[rev-vdW-DF2] gaseous Zr(C5H15N2Si)3Cl (C5H15N2Si has SMILES CN(C)[N-][Si](C)(C)C), from the crystal with space group P21/c, 4 formula units per primitive cell: dipole moment = 7.12 D, mean Zr-Cl bond length = 2.474 Å, mean Zr-N bond length = 2.218 Å
[PBEsol on r²SCAN+rVV10 geometries] perovskite-phase SrTiO3 with 2 lanthanum substituted for strontium and 1 strontium vacancy for every 4 formula units, lowest arrangement found, stress-free, space group Amm2, pseudocubic axes a ≤ b ≤ c (remark: this method missed its lab check): optical permittivity along a = 6.41, optical permittivity along b = 6.39, optical permittivity along c = 6.32